Simulation summary

Crystal  Symmetry  Functional  Result
Cd3Hg2SeTe4  I-4m2, No. 119  GGA-PBE  G_VRH 13.25 GPa; polycrystalline Young's modulus (Hill) 35.44 GPa; elastic modulus C11 58.45 GPa; elastic modulus C12 20.86 GPa; elastic modulus C13 30.91 GPa; elastic modulus C33 45.46 GPa
BaSrHf2O6  Fm-3m  GGA-PBE  G_VRH 101.1 GPa; polycrystalline Young's modulus (Hill) 250.8 GPa; maximum zone-centre vibrational frequency of the computational cell 816.1 cm-1; Voigt-Reuss-Hill Poisson ratio ν_VRH 0.241; polycrystalline P-wave velocity 6.170 km/s; shear sound speed (polycrystalline) 3.604 km/s